Computed values

At the HSE06 level, the (010) Cd2 Mg2 S1 Te3 surface (Cm) (4.4 Å film) shows a computed min. direct gap of 3.308 eV. At the HSE06 level, Pb1 S5 Sn4 (I4) shows a computed min. direct gap of 0.550 eV. According to HSE06, the (010) surface of NaO (Immm) (4.8 Å film) has a computed min. direct gap of 3.009 eV. According to HSE06, the (010) Li1 Rb2 S4 V1 surface (Fddd) (6.5 Å film) has a computed min. direct gap of 2.847 eV. At the r2SCAN level, the (100) Si3 Sn1 surface (Pmmn) (6.0 Å film, hydrogen-capped) shows a computed min. direct gap of 1.741 eV. According to HSE06, the (110) Nb1 O4 Ti1 surface (I4₁md) (9.4 Å film) has a computed min. direct gap of 1.156 eV. At the HSE06@PBE level, a two-dimensional (2D) nanosheet of S4 Se2 Sn1 W2 (Cm) (1 layer) shows a computed min. direct gap of 1.005 eV. At the r²SCAN+SOC level, the (110) Cd1 Pb2 S1 Se2 surface (I4mm) (11.9 Å film) shows a computed min. direct gap of 1.088 eV.